Simulation summary

Crystal; Symmetry; Case; Method; Remark; Result
ZnPtBa; #194; rubidium at the barium position (Rb_Ba), on 1 of 8 sublattice sites; HSE06; doubtful; electronic DOS in a window of about ±0.4 eV centered on the Fermi energy 0.280 states/eV per atom
Sn3Au2; #167; (10-11) surface, film thickness 5.9 Å; LDA; doubtful: it includes the strain energy of another functional's geometry; specific surface energy 0.65 J/m²
AuIrCa; #74; -; PBEsol; -; Debye temperature from elastic wave velocities 261.6 K
Ba4BiI5; Immm; neutral Ba vacancy (7-fold site), 30-atom cell; PBEsol; -; "net spin magnetic moment per cell 1.985 μ_B; maximum local spin moment 0.747 μ_B"
sinoite (Si2N2O); -; -; evGW0@r²SCAN; -; "computed widest band gap in the vicinity of the Fermi level 7.539 eV; computed energy separation between the highest filled and lowest empty states 7.539 eV"
GaIn4MgO8; #160; -; PBEsol; -; V/N 12.9 Å3/atom
ordered Rb0.2Na0.8I; #12; neutral iodine-on-sodium antisite defect (I_Na) (site 1 of 2), periodic cell with 30 atoms; PBE0; doubtful; computed widest band gap in the vicinity of the Fermi level 3.070 eV
Ti5WMn4; P4/mmm; -; r²SCAN; doubtful: the cells may be in different spin or electronic states, so their differences needn't come from the stated change; electronic DOS in a window of about ±0.4 eV centered on the Fermi energy 1.173 states/eV per atom